Crystal & Case & Functional & lg(k$_{fwd}$/s⁻¹) at 200 °C & lg(k$_{fwd}$/s⁻¹) at 300 °C & lg(k$_{fwd}$/s⁻¹) at 400 °C & log10(k$_{rev}$/s⁻¹) at 300 °C, per site at unit coverages \\
\hline
dissociation of adsorbed HCOOH into adsorbed COOH and H on CH$_{2}$CHCH$_{2}$-precovered Mo(110) (2.7 CH$_{2}$CHCH$_{2}$ per nm²) & 1.12 nm² cell & harmonic transition-state theory on RPBE//rev-vdW-DF2 & 13.0 & 13.1 & 13.1 & 4.2 \\